First-principles data

r2SCAN meta-GGA predicts that an O atom (neighbours Ga at 1.88 Å (which has 4 O), In at 2.19 Å (6 O), In at 2.21 Å (5 O), In at 2.43 Å (5 O); 3.59 Å from the defect) at interstitial H (charge -1; as H on metal; nearest metals In at 1.9 Å, In at 2.2 Å, In at 2.5 Å, In at 3.4 Å and In at 3.6 Å) in amorphous In-Ga-Zn-O (In:Ga:Zn = 10:1:1) (remark: such values missed their lab check; a learned potential made the glass; usually not the lowest form at this charge; includes a lasting rearrangement of the glass) has a quadrupole coupling C_Q of ¹⁷O of -3.36 MHz and a field-gradient asymmetry η of 0.58.